First-principles data

compound; case; functional; remark; proportion of the conduction-band-edge state localised in layer 1 from the bottom [%]; proportion of the conduction-band-edge state localised in layer 2 from the bottom [%]; proportion of the conduction-band-edge state localised in layer 3 from the bottom [%]; proportion of the conduction-band-edge state localised in layer 4 from the bottom [%]
a 4-layer stack of MoS2 in AbA BaB AbA BaB stacking; sites lettered from the bottom, anions in capitals; r²SCAN+rVV10; not checked against measurements; 14; 36; 36; 14